formula, symmetry, case, theory, result
La6BiSbO6, Cm, -, HSE06, theoretical lowest direct bandgap 1.297 eV
Ge₂SeTe, No. 31, -1.2% biaxial strain in the (010) plane, evGW0@r2SCAN, theoretical lowest direct bandgap 0.913 eV
Mg₈SSe₇, No. 156, "-4.5% biaxial strain in the (0001) plane, other dimensions held", revPBE0, theoretical lowest direct bandgap 4.781 eV
C₂F₃N, No. 36, at 3 GPa, r2SCANh, theoretical lowest direct bandgap 8.351 eV
PbZrO3, R-3, -, PBE0-1/3, theoretical lowest direct bandgap 6.053 eV
AgI₃, No. 166, at 1.5 GPa, CAM-B3LYP, theoretical lowest direct bandgap 3.261 eV
CsH₃Cd₂S₂O₁₀, No. 12, -, GGA-PBEsol, theoretical lowest direct bandgap 3.330 eV
MgHg₃S₄, No. 160, +2.4% biaxial strain in the (0001) plane, HSE06, theoretical lowest direct bandgap 0.882 eV; strain-induced change in total energy 9.159 meV per atom; average in-plane stress (σ_xx + σ_yy)/2 (tensile > 0) 2.433 GPa